First-principles data

At the r2SCAN+rVV10 level, the band of the twist of SiH2 bonded to I and O (mixed with the rock of SiH2 bonded to I and O; one mode per cell) at the reacting site after the step O-H* + SiH2I2 → O-SiH2I* + HI on α-cristobalite SiO2(101) with 4.9 single silanols per nm² (1.6 nm² cell) (remark: the product may have lower forms) shows a portion of the band attributable to the stated motion of 62 %.